Computed values

Compound	Symmetry	Method	Modulus of rigidity (G) [GPa]	Tensile modulus [GPa]
ScHf3Si4	Pm	r²SCAN	89	222
MnPtSb	F-43m	r²SCAN	36	98